Simulation summary

| compound | case | functional | remark | harmonic frequency [cm⁻¹] |
|---|---|---|---|---|
| α-cristobalite SiO2(101) with 4.9 single silanols per nm² | band of the bend of OH bonded to Si and Zn (one mode per cell) at the reacting site after the step Zn-O-H* + Hf(NMe2)4 → Zn-O-Hf(NMe2)3* + HNMe2 (earlier: ZnMe2 binds at O-H and loses Me as CH4, then H2O replaces the grafted group's Me with OH, releasing CH4), 1.6 nm² cell | PBEsol | such values missed their lab check in r2SCAN+rVV10; the product may have lower forms | 1045 |